Computed values

| compound | space group | system | method | remark | ΔEf [eV] |
|---|---|---|---|---|---|
| AlInPSb | P3m1, trigonal | point defect Al_i (q = 0), 36-atom supercell, elemental reference states | r2SCAN meta-GGA | - | 2.06 |
| Hf3O8Zr | C2/m, monoclinic | point defect V_O (q = 0) (site 3 of 3), 36-atom supercell, elemental reference states | DFT (PBEsol) | doubtful: two programs disagree under PBEsol | 6.89 |
| CGa2NSc4 | P-3m1, trigonal | point defect H_i (q = 0), 32-atom supercell, elemental reference states | PET-OMAD-S (machine-learned potential) | - | -0.41 |
| TaW2Mo3 | P4/mmm | neutral W vacancy, 24-atom cell, from the pure elements | rev-vdW-DF2 | doubtful: it includes the strain energy of another functional's geometry | 4.08 |